Calculated properties

Within PET-OMat-S (machine-learned potential), Ga<sub>8</sub>AsN<sub>7</sub> (space group P3m1, No. 156) is found to have a Tr(κ<sub>L</sub>)/3 at 300 K of 38.60 W/mK, a lattice thermal conductivity κ<sub>⊥</sub> (normal to c) at 300 K of 37.44 W/mK, a c-axis lattice thermal conductivity at 300 K of 40.92 W/mK and an average κ<sub>L</sub> at 300 K (isotopically pure) of 40.85 W/mK.